With r2SCAN+SOC, we obtain for In3Mg2Pd2 [#12] (remark: doubtful: it includes the strain energy of another functional's geometry) a heat of formation of -0.5 eV/atom.

With SCAN+rVV10, we obtain for K2PdTe2 [Cmc21] (remark: doubtful: it includes the strain energy of another functional's geometry) a heat of formation of -0.9 eV/atom.